DFT-r2SCAN predicts that In₃GaNSb₃ (Pm) has a V/N of 28 A^3/atom.

DFT-HSE06 predicts that Sn4GeSe5 (I4) has a calculated band-gap energy of 0.6 eV.

mBJ predicts that CdZn6Se7 (R3m) has a calculated Eg^dir of 2.282 eV.

HISS gives C₄H₆N₄O₃S₂ (P-1) (under 2 GPa) a me* of 2.25 m₀.

DFT-HSE06 gives AlCrRh₄Ga₂ (P4/mmm) an electronic density of states near the Fermi level (within about 0.4 eV) of 0.338 states/eV per atom and a largest atomic spin magnetic moment of 3.422 μ_B.

DFT-PBEsol predicts that Rb3KCu2Sb2 (Pm) (-1.2% uniaxial strain along [100]) has a strain energy per atom of 0.223 meV atom⁻¹ and a σ_uniaxial (tensile > 0) of -0.126 GPa.

DFT-PBEsol predicts that Pd6MnNiS8 (P2/m) (+0.5% uniaxial strain along [100]) has an electronic density of states near the Fermi level (within about 0.4 eV) of 0.296 states/eV per atom, a spin polarisation in the vicinity of the Fermi level of -33.05 %, a largest atomic spin magnetic moment of 3.526 μ_B, a strain energy per atom of 0.101 meV atom⁻¹ and a σ_uniaxial (tensile > 0) of 0.414 GPa.

PET-OMat-S (machine-learned potential) predicts that hexagonal CdS has a second-order elastic constant C44 of 15.57 GPa, a VRH Poisson's ratio of 0.352, an isotropic aggregate VP of 4.080 km/s, a shear sound speed (polycrystalline) of 1.951 km/s and a Debye temperature from elastic constants of 220.0 K. Experiment gives it a C44 of 15.04 GPa (hexagonal, single crystal, constant electric field), a Poisson's ratio of 0.38 (hexagonal, 293 K, polycrystal average from single-crystal data), a longitudinal speed of sound of 4.5 km/s (single crystal, 300 K, piezoelectrically active mode), a transverse speed of sound of 1.76 km/s and a Debye temperature of 210 K (300 K).

HSE06@PBE gives a 2D slab of Sb₄SSeTe₄ (uniaxially strained by -1% along a shortest lattice vector) a calculated band-gap energy of 1.2 eV.

r2SCAN+D3(BJ) gives PbGe₃C₂ (P3m1) (biaxially strained by -1.5% in the (11-20) plane) an electronic density of states near the Fermi level (within about 0.2 eV) of 0.101 states/eV per atom.

DFT (LDA) predicts that L12 TiCo₃ (Pm-3m) (biaxially strained by +1.5% in the (110) plane) (remark: doubtful) has a strain energy per atom of 7.407 meV atom⁻¹ and a ⟨σ∥⟩ (tension positive) of 7.282 GPa.

HSE06+D3 predicts that Zr₂TiS₄Se₂ (P3m1) (+3% [11-20] uniaxial strain, lateral dimensions fixed) has a calculated Eg^dir of 0.734 eV, a strain energy per atom of 7.572 meV atom⁻¹ and a σ_uniaxial (tensile > 0) of 3.570 GPa.